Computed values

K4GaAl2Si3O12Br (Cc, monoclinic); DFT (r2SCAN); free path beyond which half of the heat is carried at 300 K by the Boltzmann equation in r2SCAN: 11.9 nm; share of the heat-carrying phonons' scattering that is by four-phonon collisions at 300 K by the Boltzmann equation in r2SCAN: 15.4 %
Fe2SnS4 (iron tin sulfide) (Pnma, orthorhombic); DFT (r2SCAN); free path beyond which half of the heat is carried at 300 K by the Boltzmann equation in r2SCAN: 9.7 nm; share of the heat-carrying phonons' scattering that is by four-phonon collisions at 300 K by the Boltzmann equation in r2SCAN: 17.9 %; share of the lattice thermal conductivity in r2SCAN at 300 K that is left in grains of 50 nm: 82.7 %
CuHg2InS4 (Pmn21); DFT (r2SCAN); free path beyond which half of the heat is carried at 300 K by the Boltzmann equation in r2SCAN: 14.0 nm; share of the heat-carrying phonons' scattering that is by four-phonon collisions at 300 K by the Boltzmann equation in r2SCAN: 31.9 %
Y4Ga2O9 (yttrium gallium oxide) (P2_1/c, monoclinic); DFT (r2SCAN); free path beyond which half of the heat is carried at 300 K by the Boltzmann equation in r2SCAN: 37.4 nm; share of the heat-carrying phonons' scattering that is by four-phonon collisions at 300 K by the Boltzmann equation in r2SCAN: 16.3 %
SrMn2P2 (strontium manganese phosphide) (I4/mmm, tetragonal); DFT (r2SCAN); free path beyond which half of the heat is carried at 300 K by the Boltzmann equation in r2SCAN: 17.5 nm; share of the heat-carrying phonons' scattering that is by four-phonon collisions at 300 K by the Boltzmann equation in r2SCAN: 13.8 %
In7Te10 (indium telluride) (R32, rhombohedral); r2SCAN+rVV10; free path beyond which half of the heat is carried at 300 K by the Boltzmann equation in r2SCAN: 72.5 nm; share of the heat-carrying phonons' scattering that is by four-phonon collisions at 300 K by the Boltzmann equation in r2SCAN: 22.9 %
CuGeAsTe (R3m, rhombohedral); r2SCAN+rVV10; free path beyond which half of the heat is carried at 300 K by the Boltzmann equation in r2SCAN: 64.7 nm; share of the heat-carrying phonons' scattering that is by four-phonon collisions at 300 K by the Boltzmann equation in r2SCAN: 12.2 %
La6IrO12 (R-3); DFT (r2SCAN); free path beyond which half of the heat is carried at 300 K by the Boltzmann equation in r2SCAN: 37.8 nm; share of the heat-carrying phonons' scattering that is by four-phonon collisions at 300 K by the Boltzmann equation in r2SCAN: 5.0 %
Y6IrO12 (yttrium iridium oxide) (R-3, rhombohedral); DFT (r2SCAN); free path beyond which half of the heat is carried at 300 K by the Boltzmann equation in r2SCAN: 45.8 nm; share of the heat-carrying phonons' scattering that is by four-phonon collisions at 300 K by the Boltzmann equation in r2SCAN: 7.9 %; share of the lattice thermal conductivity in r2SCAN at 300 K that is left in grains of 50 nm: 55.1 %
LaBiSe (lanthanum bismuth selenide) (P4/nmm, tetragonal); DFT (r2SCAN); free path beyond which half of the heat is carried at 300 K by the Boltzmann equation in r2SCAN: 17.8 nm; share of the heat-carrying phonons' scattering that is by four-phonon collisions at 300 K by the Boltzmann equation in r2SCAN: 13.5 %
TlMn2S4 (thallium manganese sulfide) (P2/m, monoclinic); DFT (r2SCAN); free path beyond which half of the heat is carried at 300 K by the Boltzmann equation in r2SCAN: 3.0 nm; share of the heat-carrying phonons' scattering that is by four-phonon collisions at 300 K by the Boltzmann equation in r2SCAN: 16.7 %
AgZnMn4Se8 (silver zinc manganese selenide) (F-43m, cubic); DFT (r2SCAN); free path beyond which half of the heat is carried at 300 K by the Boltzmann equation in r2SCAN: 50.6 nm; share of the heat-carrying phonons' scattering that is by four-phonon collisions at 300 K by the Boltzmann equation in r2SCAN: 9.3 %